DFT results

| compound | symmetry | method | volume [Å³ per atom] |
|---|---|---|---|
| tetragonal SrHg2Ge2 | I4/mmm | r²SCAN | 24.6 |
| LiCaCd | Imma | PBEsol | 24.2 |